Calculated properties

formula	theory	remark	log10 of the rate constant of the forward reaction in s⁻¹ at 200 °C	log10 of the rate constant of the forward reaction in s⁻¹ at 300 °C	log10 of the rate constant of the forward reaction in s⁻¹ at 400 °C	log10 k_b (s⁻¹ per site, unit coverages) at 300 °C
CCCHCHCCC* → CCHCHCC* + C2* on Mo(110)	harmonic transition-state theory on optB88-vdW//rev-vdW-DF2	the same calculation in rev-vdW-DF2 missed its lab check on barriers; the saddle has no imaginary mode on a rigid slab	2.5	4.3	5.6	-1.1